| Crystal | Symmetry | Case | Theory | Remark | ¹⁷⁷Hf Fermi contact hyperfine interaction [MHz] | ¹⁷⁷Hf anisotropic hyperfine parameter b (A∥ = a + 2b) [MHz] |
|---|---|---|---|---|---|---|
| monoclinic hafnium(IV) oxide | P21/c | strontium–titanium complex (Sr_Hf–Ti_Hf), charge -1, spin 1/2, about C1 symmetry, nucleus: Hf with 7 O at 2.04 to 2.21 Å, 2.16 Å from the atom with the most spin | PBEsol on HSE06 geometries | this charge is never the stable one; the isotropic part lacks core polarization | -9.38 | -0.43 |
| hafnium zirconate | Pc | tantalum–vacancy complex (Ta_Hf–V_O), polar orthorhombic phase, Hf and Zr in alternate (001) planes, charge 0, spin 1/2, on the O site with 2 Hf and 2 Zr at a mean 2.19 Å, about C1 symmetry, nucleus: Hf with 7 O at 2.04 to 2.25 Å, 3.51 Å from the atom with the most spin | PBEsol on HSE06 geometries | hardly checked against measurements for such a metal; the isotropic part lacks core polarization | 16.8 | 0.63 |